Calculations on LiYS<sub>2</sub> (R-3m, No. 166) with HSE06@PBE yield a calculated band gap of 2.88 eV.
Calculations on cubic PbTiO3 (Pm-3m) with DFT-PBE yield a bulk modulus of 173 GPa. When PbTiO3 (tetragonal perovskite, P4mm) is measured, the bulk modulus is 82.4 GPa (powder, 298 K, Birch-Murnaghan fit, K0' fixed at 4, diamond-anvil X-ray diffraction).
With DFT-PBEsol, we obtain for MoAs (P6<sub>3</sub>/mmc, No. 194) a volume of 15.8 Å³/atom.
Calculations on WTiGe2 (Pmm2) (-2.25% uniaxial strain along [001], other dimensions held) with DFT-PBEsol yield a density of states within about 0.2 eV of the Fermi level of 0.400 states/eV per atom, a mean Fermi velocity of 6.020 10⁵ m/s, an energy relative to the unstrained cell of 6.344 meV/atom and a uniaxial stress, positive in tension of -5.854 GPa.